Computed values

Cs2WBr6 (111) surface in Fm-3m, cubic, 18.3 Å film
functional: BEEF-vdW
remark: doubtful: it includes the strain energy of another functional's geometry
surface energy γ: 0.13 J/m²